[DFT (r2SCAN)] monoclinic Hf3TiO8 (space group #12), -2.4% biaxial strain in the (001) plane: low-frequency dielectric constant = 49.9
[DFT (PBEsol)] NaSrIrH6 (space group P3m1): low-frequency dielectric constant = 10.8
[DFT (PBEsol)] cubic Ba2RhTaO6 (space group #225) (remark: doubtful): low-frequency dielectric constant = 21.1
[DFT (PBEsol)] trigonal LaY2LuO6 (space group #156), -1.5% biaxial strain in the (0001) plane: low-frequency dielectric constant = 20.6